{"formula": "RbSeS₂", "sg": "P1", "xc": "WC", "m_e* [mₑ]": 0.78}
{"formula": "AlSb", "sg": "Cm", "case": "(010) face, 9.6 Å film", "xc": "HISS", "average DOS within approximately ±0.2 eV of the Fermi level [states/eV per atom]": 0.113}